r²SCAN run on calcium yttrium germanide CaYGe3 (Immm), (001) face finished: surface formation energy = 0.47 J m⁻²
r2SCAN+rVV10 run on hafnium zirconium selenide HfZrSe (P4/nmm), (001) face finished: surface formation energy = 0.41 J m⁻²